| Crystal | System | Functional | Remark | Result |
|---|---|---|---|---|
| gas-phase dissociation tBuOH⁺ → OtBu + H⁺ | parent molecule: tert-butanol | ωB97M-V//ωB97X-D3(BJ) | not checked against measurements | E$_{diss}$ at 0 K 8.30 eV |
| F$_{2}$ over Mo(110) half covered by a (2×1) O adlayer in threefold hollows | coverage 0.89 per nm², reacted: split into 2 × F (on Mo), 1 F-F bond opened | RPBE | - | shortest F(adsorbate)-Mo(surface) bond length 2.12 Å |
| amorphous SiO$_{2}$ terminated with free OH groups at 1.4 per nm² | etch step (*O)2SiF2 + HF(g) + HF(g) → (*O)SiF3 + *OH + HF(g) (HF breaking the Si-O back bond, with a second HF as the proton's relay; once the site has reacted with 1 HF), at the Si that starts bonded to F at 1.58, F at 1.58, O at 1.59 and O at 1.60 Å, whose 1.60 Å bond breaks, 1.45 nm² cell | HSE06-D3(BJ)//r2SCAN+rVV10 with a ωB97M-V cluster correction | r2SCAN+rVV10 missed its lab check on barriers; one patch of a glass that a learned potential made; one site of one small amorphous model; the surface is metastable, as it has a lower form | ΔE$_{TS}$ vs. isolated reactants -0.08 eV; E(TS) − E(adsorbed products) 0.74 eV |
| gaseous TiF4(NCMe) | name: (acetonitrile)tetrafluorotitanium | B2GP-PLYP-D3(BJ)//ωB97X-D3(BJ) | not checked against measurements | vertical ionization energy 13.61 eV; adiabatic ionization energy (rearranged cation) 11.11 eV; EA_vert -0.04 eV; EA_ad (anion is a loosely bound fragment complex) 1.59 eV; VDE (anion optimizes to a loose complex of fragments) 3.08 eV |